DFT results

PBEsol predicts that Pd2Pt7AuAg in Cm (-0.5% biaxial strain in the (010) plane) has a density of electronic states g(E) within roughly 0.4 eV on either side of the Fermi level of 1.292 states/eV per atom, a strain energy Es of 0.383 meV/atom and a mean in-plane stress (negative in compression) of -0.886 GPa. HSE06 predicts that Fe5Ge2 in Ibam (+2% biaxial strain in the (001) plane, other dimensions held) has a density of electronic states g(E) within roughly 0.4 eV on either side of the Fermi level of 0.367 states/eV per atom, a spin polarization ratio near the Fermi energy of -31.73 % and a max. atomic spin moment ms of 2.975 Bohr magnetons. PBEsol predicts that Co9ZnGa2 in P4/mmm (at 8 GPa) has a density of electronic states g(E) within roughly 0.4 eV on either side of the Fermi level of 1.441 states/eV per atom, a spin polarization ratio near the Fermi energy of -67.83 % and a max. atomic spin moment ms of 1.518 Bohr magnetons. r2SCAN predicts that Ni2AuCuSn4 in P-31m has a density of electronic states g(E) within roughly 0.4 eV on either side of the Fermi level of 0.415 states/eV per atom and a relative energy vs. P-3m1 ordering of 8.946 meV/atom.